HSE06 on r²SCAN geometries predicts that a Zn atom (bonded to 6 O; 3.95 Å from the defect) at an O vacancy (charge 0; the missing O was bonded to 2 In and 1 Ga; nearest metals Ga at 1.8 Å, In at 1.8 Å, In at 2.7 Å, Ga at 2.9 Å and Zn at 3.3 Å) in InGaZnO₄ (amorphous, low density, 5.53 g/cm³) (remark: such values missed their lab check; a learned potential made the glass) has a quadrupole coupling C_Q of ⁶⁷Zn of -29.7 MHz. r²SCAN+rVV10 predicts that the reaction O-H* + SiPh(OMe)3 → O-SiPh(OMe)2* + MeOH (SiPh(OMe)3 = trimethoxy(phenyl)silane) on SiOCH model surface of methylated a-SiO₂ (2.8 Si-CH₃/nm², 1.4 OH/nm²) (simulation cell cross-section 1.45 nm²) (remark: this method missed its lab check on barriers; one patch of a glass that a learned potential made; the slab may have a lower form) has an activation barrier (from the adsorbed state) of 1.29 eV and a transition-state energy (relative to the separated reactants) of 0.16 eV.